| compound | space group | case | theory | remark | net magnetic moment μ [μ_B/atom] |
|---|---|---|---|---|---|
| Fe3Co5 | Pmm2 | - | DFT-r2SCAN | - | 2.0 |
| MnFe2 | P-3m1 | -0.75% biaxial strain in the (10-10) plane | DFT-PBEsol | - | 1.7 |
| Sr7NiPt2O12 | R32 | - | DFT-r2SCAN | - | 0.1 |
| Na3MnCPO7 | P21/m | +0.8% uniaxial strain along [010] | mBJ | - | 0.4 |
| ReWS4 | P-6m2 | fixed TaWS4 cell | DFT-PBE | - | 0.1 |
| double perovskite LiLa2RuO6 | - | [010] axis strained uniaxially by +1.5% | DFT-r2SCAN | not the ground state | 0.3 |
| CoNbF7 | P21/m | - | PBE+U | - | 0.3 |
| CoSO4 | Cmcm | pressurized to 3 GPa | DFT-r2SCAN | - | 0.5 |